- Ti6MoNb [#123]: OFR2 (remark: doubtful: it includes the strain energy of another functional's geometry) energy of formation 0.09 eV per atom
- B1 magnesium sulfide: PET-OMAD-S (machine-learned potential) energy relative to the zinc blende structure -78.65 meV/atom
- RuAgKCl6 [#149]: DFT (r2SCAN) (remark: doubtful: the cells may be in different spin or electronic states, so their differences needn't come from the stated change) largest spin moment on one atom 1.351 μB
- Pt2TaSe3Te3 [#8], at 4 GPa: DFT (r2SCAN) (remark: doubtful: the average over energy may be far from the value at the Fermi level itself, and can even change the other way) density of states within about 0.2 eV of the Fermi level 0.470 states/eV per atom